Calculated properties

LAK with a full core hole on r²SCAN geometries run on amorphous In-Ga-Zn oxide (In:Ga:Zn = 2:3:1), random O atom, defect-free (remark: such values missed their lab check; a learned potential made the glass) finished: centroid of the O K-edge X-ray absorption spectrum between 528 and 548 eV, broadened by 1 eV, aligned to the experimental peak of ZnO and averaged over the 4 sites where O is coordinated by 1 In, 2 Ga and 1 Zn = 538.47 eV, centroid of the O K-edge X-ray absorption spectrum between 528 and 548 eV, broadened by 1 eV, aligned to the experimental peak of ZnO and averaged over the 3 sites where O is coordinated by 1 In, 1 Ga and 1 Zn = 538.39 eV
r²SCAN with half a core hole run on amorphous Ga-Zn oxide (Ga:Zn = 1:2), hydroxyl's O at interstitial H (charge +1) (remark: such values missed their lab check; a learned potential made the glass; most sites include a lasting rearrangement of the glass) finished: O K-edge XAS centroid (528–548 eV, 1 eV broadening, calibrated to the measured ZnO peak), averaged over the 7 sites bonded to 1 Ga and 1 Zn = 540.25 eV, O K-edge XAS centroid (528–548 eV, 1 eV broadening, calibrated to the measured ZnO peak), averaged over the 6 sites bonded to 1 Ga and 2 Zn = 540.35 eV, O K-edge NEXAFS centroid position (528 to 548 eV, broadened by 1 eV, energy axis calibrated on the experimental ZnO peak, mean of the 3 absorbing sites with a first coordination shell of 2 Zn) = 540.26 eV, O K-edge NEXAFS centroid position (528 to 548 eV, broadened by 1 eV, energy axis calibrated on the experimental ZnO peak, mean of the 9 absorbing sites with a first coordination shell of 3 Zn) = 540.10 eV, O K-edge XAS onset shift vs. the same atom without the defect (mean of 27 sites) = 1.97 eV, change in onset energy of an atom's O K-edge absorption on introducing the defect, lowest of 27 sites = 1.21 eV